First-principles data

compound	space group	theory	lowest ω_opt(Γ) (< 0 if imaginary) [1/cm]
monoclinic Ga3AlNAs3	Pm	DFT (LDA)	43.30